Q: What does HSE06 on r2SCAN geometries give for an O atom (bonded to 4 Zn; 3.07 Å from the defect) at interstitial H (charge -1; as H on metal; nearest metals Zn at 1.6 Å, Zn at 2.0 Å, In at 2.7 Å, Ga at 2.8 Å and Zn at 3.1 Å) in a-InGaZnO₄ model prepared by cooling at 270 K/ps (remark: such values missed their lab check; a learned potential made the glass; usually not the lowest form at this charge; includes a lasting rearrangement of the glass)?
A: The oxygen-17 quadrupolar coupling C_Q is -2.75 MHz.

Q: What does r2SCAN-D4//ωB97X-D3(BJ) give for the gas-phase dissociative ionization e⁻ + Si(CF3)Cl3 → Si(CF3)Cl2 + Cl⁺ + 2 e⁻ (remark: not checked against measurements)?
A: The thermodynamic threshold (T = 0 K) is 17.64 eV.

Task: estimate the transition-state theory on r2SCAN+rVV10 result for the reaction Hf(NMe2)4 → HfC8H24N4(H)* (in which the surface's O-H bond parts, with what it took from the surface in brackets; Hf(NMe2)4 = tetrakis(dimethylamido)hafnium) at a full inhibitor layer of bis(dimethylamino)dimethylsilane (bound by SiMe2(NMe2)2 + H* → SiC4H12N* + C2H7N; 1.7 per nm²), less one molecule per cell, on amorphous HfO₂ with 6.7 OH/nm² (in-plane cell area 1.19 nm², pressure of the gas 10 Pa) (remark: not checked against measurements; one patch of a glass that a learned potential made; other bonds change too; the product can fall back, so it assumes a further step that takes 1 s; with estimated vibrations).
Answer: lg(r_net / s⁻¹) per site, competing pathways excluded, T = 150 °C 4.1, lg(r_net / s⁻¹) per site, competing pathways excluded, T = 250 °C 4.1 and lg(r_net / s⁻¹) per site, competing pathways excluded, T = 350 °C 3.3

Q: What does HSE06 give for interstitial O in amorphous In-Ga-Zn oxide (In:Ga:Zn = 2:1:3) (at a site where it rests at charge 0 as a peroxide ion, with O bonded to In at 2.16 Å, In at 2.25 Å, In at 2.29 Å, and O bonded to Zn at 2.07 Å, Zn at 2.10 Å) (remark: a learned potential made the glass; not checked against measurements, and a related check on crystals missed; a single hole may be bound too weakly; one site in one model; includes a lasting rearrangement of the glass; a lower form of another sort isn't counted)?
A: The (-2/-1) thermodynamic transition level below the conduction band edge is 1.24 eV and the (-2/-1) thermodynamic transition level above the valence band edge is 0.98 eV.